First-principles data

compound & symmetry & system & functional & remark & calculated electronic band gap [eV] \\
\hline
PdAu$_2$InSb & P3m1, No. 156 & - & HISS & doubtful: it relaxed to a cell whose proportions differ from the given one's by over 8% & 0.00 \\
TaW3Ru2 & Cmmm & on the lattice of TaW3Ag2 & rVV10 & - & 0.00 \\
BaPdLiGa & R3m, No. 160 & on the lattice of BaPdCuGa & r²SCAN & - & 0.00 \\
InSbGeSe4 & R3m & - & vdW-DF2 & - & 0.71 \\